Computed values

| Crystal | System | Method | Remark | Electrostatic potential step Δφ across the slab (vacuum above minus below) [mV] | Rigid-layer shear mode frequency [cm-1] | ω_LBM (rigid layers) [cm-1] | Mean on-site electrostatic potential of the top layer with respect to that of the bottom layer [mV] |
|---|---|---|---|---|---|---|---|
| 180°-twisted PtSe2 bilayer with AbC AcB stacking | with -2% biaxial strain applied, stacking notation starts at the bottom, capitals mark anions | optB86b-vdW | not checked against measurements | 80.1 | 17.4 | 25.5 | 68.1 |